DFT results

rSCAN run on CoReAs₂ (space group P6₃/mmc) (remark: doubtful: it includes the strain energy of another functional's geometry) finished: ΔHf = 0.03 eV/atom
PET-MAD-S 1.6+D3(BJ) (machine-learned potential) run on GaSCl (space group P2₁/m) finished: ΔHf = -1.11 eV/atom
r²SCAN+rVV10 run on TlTaF₆ (space group R3̄m) (remark: doubtful: it includes the strain energy of another functional's geometry) finished: ΔHf = -3.14 eV/atom
MACE-MPA-0 (machine-learned potential) run on RuRh₃Al₄ (space group P4/mmm) finished: ΔHf = -1.03 eV/atom
LDA run on ScTiFe₂ (space group P4/mmm) (remark: doubtful: it includes the strain energy of another functional's geometry) finished: ΔHf = -0.32 eV/atom
optB88-vdW run on ScPt6Zn (space group P4/mmm) (remark: doubtful: it includes the strain energy of another functional's geometry) finished: ΔHf = -0.71 eV/atom
rev-vdW-DF2 run on AsSb₃S₃Te₃ (space group Pm) finished: ΔHf = -0.16 eV/atom
GGA-PBEsol run on TiTa₂Ge₂ (space group P4/mbm) finished: ΔHf = -0.50 eV/atom
r²SCAN run on Cs2SnCl4I2 (space group I4/mmm) finished: ΔHf = -1.58 eV/atom
GGA-PBEsol run on HfNi₂Zn (space group P4/mmm) finished: ΔHf = -0.36 eV/atom
MS2 run on In₂GaAs₃ (space group P4̄m2) (remark: doubtful: it includes the strain energy of another functional's geometry) finished: ΔHf = -0.24 eV/atom
r²SCAN run on NbWCo₃ (space group Cc) finished: ΔHf = 0.11 eV/atom